Simulation summary

We ran HISS on AlRh2NiC (P4/mmm, #123) and found that its C33 is 398.7 GPa, its C44 is 35.73 GPa, its Poisson's ratio (Voigt–Reuss–Hill average) is 0.355, its polycrystalline longitudinal elastic wave velocity v_l is 6.546 km s⁻¹, its transverse elastic wave velocity in the polycrystal is 3.106 km s⁻¹ and its Debye characteristic temperature from elastic data is 457.6 K.